Simulation summary

O-deficient site (V_O) with added S close to the a-HfO₂/a-InGaZn₄O₇ interface (0.2 Å from interface 1 on the amorphous HfO₂ side) was studied in HSE06 hybrid DFT (remark: one site in one model), where its net spin moment, q = +2 equals 0.00 μ_B, its shortest interatomic distance from the S atom to a bonded neighbour, O, charge state +2 equals 1.672 angstrom and its intrinsic atomic orbital (IAO) partial charge of S in charge state +2 equals -0.02 e.

Within HSE06 hybrid DFT, a Si dangling bond (backed by three Si, a centre of the Pb family) near the interface of SiO2 on Si(001) under 1.5% biaxial compression (Si side of interface 1, d = 0.9 Å) (remark: one site in one model) is found to have a net spin moment, q = 0 of 1 μ_B, a nearest-neighbour distance of the Si atom (Si–Si), q = 0 of 2.3 angstrom, an intrinsic atomic orbital (IAO) partial charge of Si in charge state 0 of -0.07 e and a Hirshfeld spin on the main spin-bearing atom, Si, q = 0 of 0.56 μ_B.

Within HSE06 hybrid DFT, interstitial C near the SiO₂/4H-SiC interfaces on both polar faces (4H-SiC(000-1)/a-SiO₂, C face, interface 2, 0.9 Å into a-SiO₂, with 2 O + 1 Si nearest neighbours in charge state +1 and 2 O + 2 Si in charge state -2) (remark: one site in one model; the defect moves or rebonds away from this site; its depth differs with its charge) is found to have a net spin moment, q = -1 of 1 μ_B, a shortest interatomic distance from the C atom to a bonded neighbour, O, charge state -1 of 1.333 angstrom, an intrinsic atomic orbital (IAO) partial charge of C in charge state -1 of 0.04 e and a Hirshfeld spin on the main spin-bearing atom, C, q = -1 of 0.53 μ_B.

Within HSE06 hybrid DFT, O-deficient site (V_O) with added F close to the a-HfO₂/a-In₂O₃ interface (0.0 Å from interface 1 on the amorphous HfO₂ side) (remark: one site in one model) is found to have a net spin moment, q = +1 of 0.00 μ_B, a shortest interatomic distance from the F atom to a bonded neighbour, Hf, charge state +1 of 2.219 angstrom and an intrinsic atomic orbital (IAO) partial charge of F in charge state +1 of -0.50 e.

a Si dangling bond (backed by two Si and one O) with added F near the interface of HfO2/SiO2 on Si(001) (model 2) (0.6 Å deep in Si, interface 4, bottom Si(001)/SiO₂ interface) was studied in HSE06 hybrid DFT (remark: one site in one model), where its net spin moment, q = 0 equals 0.00 μ_B, its shortest interatomic distance from the F atom to a bonded neighbour, Si, charge state 0 equals 1.593 angstrom and its intrinsic atomic orbital (IAO) partial charge of F in charge state 0 equals -0.53 e.

Within HSE06 hybrid DFT, an Ni atom at an interstitial site inside a suspended 1T-PtSe₂ monolayer (remark: the spin is unsure; such sites, shapes and spins missed their lab check) is found to have a total magnetic moment (spin only) in charge state -1 of 3 μ_B.

Within r2SCAN+rVV10, one Ne atom on free-standing pristine monolayer 1H-MoS2 (at the transition state for passing through) is found to have a total spin moment M_s of 0.00 μ_B.

Within HSE06 hybrid DFT, a near-interfacial (V_In + H) defect in the a-Al₂O₃/bixbyite In₂O₃(001) heterostructure (3.7 Å past interface 1 into the bixbyite In₂O₃) (remark: one site in one model) is found to have a net spin moment, q = -1 of 1 μ_B, a shortest interatomic distance from the H atom to a bonded neighbour, O, charge state -1 of 0.971 angstrom, an intrinsic atomic orbital (IAO) partial charge of H in charge state -1 of 0.41 e and a Hirshfeld spin on the main spin-bearing atom, O, q = -1 of 0.88 μ_B.

Within HSE06 hybrid DFT, an N dangling bond (backed by two Si) with Se in place of the N near the interface of SiO2 on Si3N4 (6.0 Å into the amorphous Si3N4 from interface 2) (remark: one site in one model) is found to have a net spin moment, q = +1 of 1 μ_B, a shortest interatomic distance from the Se atom to a bonded neighbour, Si, charge state +1 of 2.266 angstrom, an intrinsic atomic orbital (IAO) partial charge of Se in charge state +1 of 0.00 e and a Hirshfeld spin on the main spin-bearing atom, Se, q = +1 of 0.42 μ_B.

Within HSE06 hybrid DFT, an O vacancy near the interface of Al2O3 on GaN(0001) (4.7 Å into the amorphous Al2O3 from interface 2, the N face, (000-1), of GaN against Al2O3, at a site bonded to 3 Al) (remark: one site in one model) is found to have a net spin moment, q = 0 of 0.00 μ_B and a d(Al–Al), shortest across the vacancy in the 0 charge state of 3.08 angstrom.

interstitial H near the interface of Si2N2O on Si(001) (4.5 Å into the amorphous Si2N2O from interface 2, bonded to 1 N at charge +1, bonded to 2 Si at charge -1) was studied in HSE06 hybrid DFT (remark: one site in one model), where its net spin moment, q = -1 equals 0.00 μ_B, its shortest interatomic distance from the H atom to a bonded neighbour, Si, charge state -1 equals 1.698 angstrom and its intrinsic atomic orbital (IAO) partial charge of H in charge state -1 equals -0.28 e.

Within HSE06 hybrid DFT, an adatom of Br on free-standing monolayer 2H-WSe2 (remark: such sites, shapes and spins missed their lab check) is found to have a total magnetic moment (spin only) in charge state +1 of 0.0 μ_B, a d(Br–Se) to the nearest neighbour at q = +1 of 2.34 angstrom, a vertical height of Br above the outermost atomic layer of the monolayer, charge state +1 of 2.17 angstrom, a net atomic charge of Br from Bader analysis, charge state +1 of -0.13 e, a total magnetic moment (spin only) in charge state 0 of 1 μ_B and a d(Br–Se) to the nearest neighbour at q = 0 of 2.75 angstrom.

a Si dangling bond (backed by two Si and one O) with B in place of the Si near the interface of Al2O3 on Si(001) (0.6 Å deep in Si, interface 2, bottom Si(001)/Al₂O₃ interface) was studied in HSE06 hybrid DFT (remark: one site in one model), where its net spin moment, q = 0 equals 0.00 μ_B, its shortest interatomic distance from the B atom to a bonded neighbour, O, charge state 0 equals 1.35 angstrom and its intrinsic atomic orbital (IAO) partial charge of B in charge state 0 equals 0.03 e.

In-deficient site (V_In) with 2 H added, close to the a-Al₂O₃/a-In₃GaZn₂O₈ interface (2.3 Å from interface 1 on the amorphous In₃GaZn₂O₈ side) was studied in HSE06 hybrid DFT (remark: one site in one model), where its net spin moment, q = +1 equals 0.00 μ_B.

A Si dangling bond (backed by two Si and one Ge, a centre of the Pb family) near the interface of SiO₂/Si₀.₅Ge₀.₅(001) strained to Si (within Si₀.₅Ge₀.₅, 0.9 Å from interface no. 1) was studied in HSE06 hybrid DFT (remark: one site in one model), where its net spin moment, q = -1 equals 0.00 μ_B, its nearest-neighbour distance of the Si atom (Si–Si), q = -1 equals 2.309 angstrom and its intrinsic atomic orbital (IAO) partial charge of Si in charge state -1 equals -0.28 e.

H adatom on free-standing monolayer GaS was studied in HSE06 hybrid DFT (remark: the same atoms are lower as another defect; such sites, shapes and spins missed their lab check), where its total magnetic moment (spin only) in charge state +1 equals 0.0 μ_B, its d(H–S) to the nearest neighbour at q = +1 equals 1.35 angstrom, its vertical height of H above the outermost atomic layer of the monolayer, charge state +1 equals 1.09 angstrom, its net atomic charge of H from Bader analysis, charge state +1 equals 0.09 e, its total magnetic moment (spin only) in charge state 0 equals 1 μ_B and its d(H–S) to the nearest neighbour at q = 0 equals 1.38 angstrom.